Q: What does PBE give for 8H-carborundum [P6_3mc, #186]?
A: The mean electron effective mass is 0.38 electron masses.
Measurements on SiC (phase not stated) find an electron mass of 0.6 m_e.

Task: estimate the GLLB-SC result for aluminium orthophosphate [I-4, #82] (-2.25% biaxial strain in the (001) plane, other dimensions held).
Answer: mean electron effective mass 0.59 electron masses